low-density a-InGaZnO₄ (ρ = 5.24 g/cm³), O atom (bonded to 2 In and 1 Zn at 1.96 to 2.12 Å), defect-free, melt-quenched sample 1
functional: r²SCAN with semicore states
remark: such values missed their lab check; a learned potential made the glass
¹⁷O quadrupolar coupling constant C_Q: 4.83 MHz

pristine (101) face of TiO₂ in the anatase structure, ordered monolayer of the alcohol C12H26O (R-OH → RO* + H*, R = dodecyl, H* on a surface anion), 2.58 molecules/nm², 1 per cell
functional: optB88-vdW on rev-vdW-DF2 geometries
remark: not checked against measurements; protons moved, so the layer isn't quite the equation's product
energy change per molecule on reaction of the gas with the uncoated surface (negative if energy is released): -2.36 eV

one Co adatom on H-terminated Ru(0001) with H in every fcc hollow, reactive adsorption included
functional: RPBE
remark: the same calculation in r2SCAN+rVV10 missed its lab check; it reacts with the surface, and a lower structure may well be missing
energy required to remove the adatom from the surface to vacuum as a free atom: 2.52 eV

Si in Fd3̄m, no. 227, ordered Al-for-Si substitution (1 per 16 Si sites), neutral Si₁₅Al supercell, space group F4̄3m, (111)[112̄] shear, all other stress components relaxed
functional: GGA-PBEsol
remark: not checked against measurements; earlier instabilities weren't tested
ideal shear strength τ_max (first peak of true stress vs. strain): 5.83 GPa
γ_eng at τ_peak: 28 %
change in ideal shear strength relative to the pure host: -13.0 %

a-In–Ga–Zn–O with cation ratio In:Ga:Zn = 1:1:2, Zn atom (neighbours O at 1.93, 2.02, 2.02 and 2.03 Å; nearest metal Zn at 2.93 Å; 3.92 Å from the defect) at interstitial H (charge +1; as a hydroxyl; nearest metals Zn at 2.3 Å, In at 2.5 Å, Zn at 2.6 Å, In at 2.7 Å and Zn at 3.2 Å)
functional: HSE06 ΔSCF on r²SCAN geometries
remark: not checked against measurements; a learned potential made the glass; without the cell's charged background, about 0.2 eV higher per unit of positive charge
Zn 2p BE shift vs. mean Zn BE of the defect-free film: -0.08 eV

slab model of the antipolar orthorhombic Pbca Hf₀.₅Zr₀.₅O₂ (211) surface (free-standing, 5 cation layers), Miller indices referred to a 10.0 × 5.2 × 5.1 Å cell, alternating Hf and Zr planes, 8 H₂O adsorbed per 90 Å² cell on each surface
functional: r²SCAN+rVV10
remark: not checked against measurements; some molecules are loosely bound and turn easily; sensitive to the arrangement of H
mean M–(μ_3-O) bond distance on the face with the lower vacuum energy level: 2.13 Å
avg. O Bader charge (bound to 3 cations, lower-E_vac face): -1.32 e
mean M–(μ_4-O) bond distance on the face with the lower vacuum energy level: 2.17 Å
avg. O Bader charge (bound to 4 cations, lower-E_vac face): -1.34 e
mean bond distance of OH attached to 1 cation on the side with the lower vacuum level: 2.15 Å
⟨q_Bader⟩ for OH coordinated by 1 cation on the lower-E_vac surface: -0.71 e

adsorbate layer of NH₃ on Si-terminated RhSi(011) with the MnP structure (axes c > a > b), A = 1.58 nm²
functional: RPBE//rev-vdW-DF2
remark: not checked against measurements; at best metastable in rev-vdW-DF2
coverage-averaged adsorption energy at 5.1/nm², per adsorbate, negative when stable: -0.25 eV

GaN (gallium nitride), iridium atom occupying a gallium lattice site (Ir_Ga)
functional: G₀W₀@r²SCAN + r²SCAN relaxation energies
remark: spin-orbit coupling matters here, and is left out; less sure for a partly filled d or f shell; the host's gap may be too narrow; not converged with the cell's size; not checked against measurements
E(+2/+1) - E_VBM: 1.43 eV

gaseous Ti(SiMe3)Cl3⁻, doublet, anion of: trichloro(trimethylsilyl)titanium
functional: ωB97X-D3(BJ)
maximum Cl–Ti–Si valence angle: 104 deg

amorphous Al2O3 with 7.2 OH per nm², reaction [C6H5N]H* + Mo(NtBu)2(NMe2)2 → [C6H5N]Mo(NtBu)2(NMe2)* + HNMe2 (Mo(NtBu)2(NMe2)2 = bis(tert-butylimido)bis(dimethylamido)molybdenum) at a full inhibitor layer of aniline (bound by aniline + OH* → C6H6N* + H2O; 4.5 per nm²), less one molecule per cell,, 1.11 nm² cell, gas at 10 Pa
functional: transition-state theory on rev-vdW-DF2//r²SCAN+rVV10
remark: not checked against measurements; one patch of a glass that a learned potential made; the slab has a lower form; with estimated vibrations
log kb (base 10, backward reaction, s⁻¹) at 250 °C: 9.1
log10 of the reaction probability at 250 °C: -31.0

a free-standing (101) film of 5 cation layers cut from tetragonal (P42/nmc) HfO2, indexed on a 3.6 × 3.6 × 5.2 Å cell, with 4 × (O added as a peroxide) on each face per 45 Å² cell
functional: r²SCAN+rVV10
remark: not checked against measurements; the film left that phase as it relaxed, and what it became depends on the search
excess stress per surface in the direction of the 7.13 Å cell edge (positive values tensile): -2.15 N/m
half the slab's total excess 2D stress perpendicular to the 7.13 Å lattice vector (tensile positive): 1.04 N/m
magnitude of the excess stress σxy per face (x along the 7.13 Å cell edge): 2.13 N/m

amorphous SiO₂ with 4.1 OH per 100 Å² of surface, reaction O-[C3H9Si]* + Hf(OtBu)4 → O-Hf(OtBu)3* + [C3H9Si]OtBu (Hf(OtBu)4 = tetrakis(tert-butoxo)hafnium) at a full inhibitor layer of (dimethylamino)trimethylsilane (bound by SiMe3(NMe2) + H* → SiC3H9* + C2H7N; 2.8 per nm²), supercell area of 1.45 nm²
functional: r²SCAN+rVV10
remark: one patch of a glass that a learned potential made; the slab has a lower form
Bader atomic charge of the Si atom taking part in the reaction, at the transition state: 3.02 e
Bader atomic charge of the Hf atom taking part in the reaction, at the transition state: 2.66 e

bare Mo(110) substrate, ordered monolayer of the thiol C12H23F3S (R-SH → RS* + ½ H2, R = 12,12,12-trifluorododecyl), 4.77 molecules/nm², 1 per cell
functional: r²SCAN+rVV10 on rev-vdW-DF2 geometries
remark: this kind of calculation missed its lab check; such changes were mostly too negative
work function change upon coating: -0.86 eV

Mo(CO)₆ adsorbate on NH₂/NH-terminated β-Si₃N₄(0001) (6.0 NH₂ nm⁻², 6.0 NH nm⁻²), coverage 0.67 × 10¹⁴ cm⁻², molecular state
functional: CCSD(T)-corrected RPA+rSE//r²SCAN+rVV10
remark: not checked against measurements
adsorption energy, negative when adsorption is favourable: -0.40 eV

intermetallic LuSn₂ in Cmcm, no. 63, relaxed using the r2SCAN functional, c the shortest axis and b the longest
functional: LAK + Boltzmann transport with a constant relaxation time
remark: the same calculation in r2SCAN missed its lab check on Hall coefficients for a constant mean free path; the mean Hall coefficient's sign depends on the scattering that is assumed
initial slope dρ_H/dB of the ordinary Hall resistivity for B ∥ a at 295 K (negative if electron-like): -0.847 ×10⁻¹⁰ m³/C
weak-field ordinary Hall coefficient at 295 K with the magnetic field along the b axis: -0.903 ×10⁻¹⁰ m³/C
ordinary Hall coefficient R0 in the low-field limit (T = 295 K, H ∥ c, negative for electrons): -1.05 ×10⁻¹⁰ m³/C
directionally averaged low-field Hall coefficient R0 at T = 295 K: -0.933 ×10⁻¹⁰ m³/C

aqueous oxidation of the Si-H bond of Si(SiH3)3-H (a cluster model of silicon) by H2O2 with NH3, stepwise oxidation mechanism, with 3 additional explicit waters, etchant as a preformed complex at 1 M
functional: ωB97M-V/C-PCM//B3LYP-D4
remark: this method missed its lab check; probably too high, as this functional overestimates saddles with a long O-O bond
maximum Gibbs energy rise from the reactants or any minimum to a later transition state at 25 °C: 129.8 kJ/mol
log10(k_Eyring/s⁻¹) per bond at 25 °C with 1 mol/L pre-associated etchant: -9.9

P-4m2 phase of Si₃Ge with aluminum substituted for 2.08% of its silicon atoms (7.5×10²⁰ dopants per cm³), ordered alloy, periodic array of neutral dopants, site beside 2 Si and 2 Ge, at the undoped r2SCAN lattice, site symmetry mm2, no spin-orbit coupling
functional: HSE06 on r²SCAN geometries
remark: this method missed its lab check; another form is close in energy, and other methods may prefer it
m*_opt along c (rigid-band model of the undoped host at the same hole density): 0.347 mₑ
Drude optical mass transverse to c for the rigid valence bands of the undoped host with the same number of holes: 0.349 mₑ

unsupported (110) nanosheet comprising 8 cationic layers of m-ZrO₂ (P21/c), NH groups replacing surface oxygen one for one, 3 per 39 Å² on each face
functional: HSE06 on r²SCAN+rVV10 geometries
remark: this method missed its lab check; sensitive to the arrangement of H; the k-mesh can miss a band edge
bulk-referenced ionization potential (average of the two surfaces): 6.02 eV

the gas-phase dissociation Ru(OAc)3⁺ → Ru(OAc)2 + OAc⁺ (rearranged)
functional: ωB97M-V//ωB97X-D3(BJ)
remark: not checked against measurements
energy of dissociation at 0 K: 2.74 eV

tetragonal (P42/nmc) phase of HfO₂ with cation-site Nb on 3.12% of cation sites and anion-site N on 1.56% of anion sites, 0 GPa, Hf₃₁NbO₆₃N quasirandom supercell, single configuration
functional: r²SCAN
remark: not checked against measurements; the tetragonal cell is distorted, and is tetragonal only on average
average ion-clamped dielectric constant ε∞: 4.77

bare Cu(111), ordered monolayer of the alcohol C8H18O (R-OH → RO* + ½ H2, R = octyl)
functional: r²SCAN+rVV10 on rev-vdW-DF2 geometries
remark: this kind of calculation missed its lab check
surface coverage that minimizes the energy per molecule (out of 3.64, 4.55 and 5.21): 3.64 molecules/nm²

gas-phase reaction ZnMe(dmae) → ZnMe + dmae, dmae: 2-dimethylaminoethoxo
functional: PBE0-D3(BJ)
d(Zn-O) to the leaving ligand in the reactant: 1.827 Å
d(Zn-N) to the leaving ligand in the reactant: 2.260 Å
summed Wiberg-Mayer bond order to the departing ligand: 0.45
sum of Bader atomic charges over the leaving ligand in the reactant: -0.61 e
electronic dissociation energy to unrelaxed fragments: 427 kJ/mol

wurtzite BeO, hydrogen atom occupying an oxygen lattice site (H_O), defect charge +1, conc. 1E20 cm-3, w/o free-carrier scattering, directional avg.
functional: HSE06 (partly with r²SCAN force constants) + T-matrix and Boltzmann transport
remark: the same calculation in r2SCAN missed its lab check on dopants that give free carriers; the defect's scattering is probably a little low
lattice contribution to the thermal conductivity at 200 K: 314 W m-1 K-1
lattice contribution to the thermal conductivity at 400 K: 158 W m-1 K-1
lattice contribution to the thermal conductivity at 600 K: 110 W m-1 K-1

model native oxide of Cu: Cu₂O(100), bridging OH coverage 5.6 per nm², reaction [C4H10O3P]* + Ru(tmm)(CO)3 → [C4H10O3P]Ru(tmm)(CO)2* + CO (Ru(tmm)(CO)3 = tricarbonyl(trimethylenemethane)ruthenium) at a full inhibitor layer of butylphosphonic acid (bound by BuPO3H2 + OH* → PC4H10O3* + H2O; 5.6 per nm²), less one molecule per cell,, supercell area of 1.43 nm²
functional: optB88-vdW//r²SCAN+rVV10
remark: not checked against measurements; from a constrained structure, not a true saddle; other bonds change too; the reference layer relaxed to a lower form
transition-state energy referenced to the reactants at infinite separation: 3.86 eV
transition-state energy relative to the adsorbed state: 4.68 eV